According to DFT-LDA, Cr₂MoRu (space group R3̄m) has a mean density of states in a window of roughly ±0.4 eV centred on EF of 1.589 states/eV per atom.

According to DFT (PBEsol), MnCoRuSn (space group Pmmm) has a mean density of states in a window of roughly ±0.4 eV centred on EF of 0.619 states/eV per atom, a spin polarization ratio near the Fermi energy of 49.72 %, a maximum phonon frequency at Γ (simulation cell) of 291.3 1/cm, a maximum atom-resolved spin moment of 3.295 μB and a mixing energy relative to MnCo₂Sn and MnRu₂Sn in the P4/mmm structure of 40.59 meV atom⁻¹.

At the DFT (PBEsol) level, ordered ScZr₀.₅Ti₀.₅Ag₄ (space group I4/mmm) shows a mean density of states in a window of roughly ±0.4 eV centred on EF of 0.470 states/eV per atom, a spin polarization ratio near the Fermi energy of 10.10 %, an arithmetic mean of the Voigt and Reuss shear moduli of 32.22 GPa, a polycrystalline Young's modulus (Hill) of 88.55 GPa, a maximum phonon frequency at Γ (simulation cell) of 240.5 1/cm and a maximum atom-resolved spin moment of 0.632 μB.

At the AM05 level, ScTi5W2Zn4 (space group I4/mmm) shows a mean density of states in a window of roughly ±0.4 eV centred on EF of 0.958 states/eV per atom, a spin polarization ratio near the Fermi energy of -0.81 % and a maximum atom-resolved spin moment of 0.292 μB.

At the r2SCAN meta-GGA level, Y₃Ag₂AuCu₃In₃ (space group Imm2) shows a mean density of states in a window of roughly ±0.4 eV centred on EF of 0.351 states/eV per atom, a maximum phonon frequency at Γ (simulation cell) of 176.3 1/cm and a mixing energy relative to YAgCuIn and YAuCuIn in the F4̄3m structure of -0.738 meV atom⁻¹.

According to DFT (PBEsol), Mg₃InGe₈ (space group R3̄m) has a mean density of states in a window of roughly ±0.4 eV centred on EF of 0.264 states/eV per atom, an arithmetic mean of the Voigt and Reuss shear moduli of 26.87 GPa, a polycrystalline Young's modulus (Hill) of 69.20 GPa, a C11 of 101.6 GPa, a C12 of 32.61 GPa and a C13 of 33.25 GPa.

At the BLYP level, Y₆Pd₂LiAg₃ (space group I4mm) shows a mean density of states in a window of roughly ±0.4 eV centred on EF of 0.807 states/eV per atom.

According to optB86b-vdW, In6SbAs5 (space group Cm) has a mean density of states in a window of roughly ±0.4 eV centred on EF of 0.088 states/eV per atom.

At the r²SCAN+rVV10 level, Cu₃PdNi₄ (space group R3̄m) shows a mean density of states in a window of roughly ±0.4 eV centred on EF of 0.878 states/eV per atom, a spin polarization ratio near the Fermi energy of -60.81 % and a maximum atom-resolved spin moment of 0.667 μB.

At the r2SCAN meta-GGA level, TiV₂Rh₉ (space group P3̄m1) shows a mean density of states in a window of roughly ±0.4 eV centred on EF of 0.661 states/eV per atom.

At the r2SCAN meta-GGA level, BaPd2Sn (space group C2/m) shows a mean density of states in a window of roughly ±0.4 eV centred on EF of 0.567 states/eV per atom.

At the optB88-vdW level, Hf2Zr4TiVN4 (space group Imm2) shows a mean density of states in a window of roughly ±0.4 eV centred on EF of 0.549 states/eV per atom.